{"formula": "TiMnCsOF5", "sg": "Imma", "xc": "r2SCAN+U", "net spin moment [μ_B/atom]": 0.00}
{"formula": "Be2SrP2", "sg": "I4/mcm", "xc": "HSEsol", "net spin moment [μ_B/atom]": 0.00}
{"formula": "CrO2F2", "sg": "Fdd2", "xc": "r2SCAN+rVV10", "net spin moment [μ_B/atom]": 0.00}
{"formula": "Fe6SiP2", "sg": "P-6", "xc": "PBE", "net spin moment [μ_B/atom]": 1.14}
{"formula": "MnRb2F5", "sg": "Cmc21", "xc": "r2SCAN+U", "remark": "the magnetic order is undecided", "net spin moment [μ_B/atom]": 0.50}
{"formula": "Al3Pt2La", "sg": "P6/mmm", "xc": "r2SCAN", "net spin moment [μ_B/atom]": 0.00}
{"formula": "Zr3Cu4Ba2S10", "sg": "C2/m", "xc": "PBEsol", "net spin moment [μ_B/atom]": 0.00}
{"formula": "CsB2F7", "sg": "P21212", "xc": "PBE", "net spin moment [μ_B/atom]": 0.00}
{"formula": "V2CoO5F2", "sg": "C2/c", "xc": "r2SCAN+U", "net spin moment [μ_B/atom]": 0.00}
{"formula": "TcCoI6", "sg": "R3", "xc": "r2SCAN+U+rVV10", "remark": "the magnetic order is undecided", "net spin moment [μ_B/atom]": 0.00}
{"formula": "CdTl2F4", "sg": "Pbam", "xc": "r2SCAN", "net spin moment [μ_B/atom]": 0.00}
{"formula": "Li2GeVO5", "sg": "P4/nmm", "xc": "r2SCAN", "net spin moment [μ_B/atom]": 0.11}